* high-Σ asymmetric grain boundary in fcc Rh (Σ75, 52.2°, planes (3 -4 0)/(2 -11 10)) with interstitial O, ML-potential energy ranking 52 of 164 (1 = lowest energy), solute loading 0.92 atoms per nm²: RPBE (remark: not checked against measurements; the solute changed the boundary's structure) binding energy relative to the solute's most stable bulk Rh site, negative when bound -0.92 eV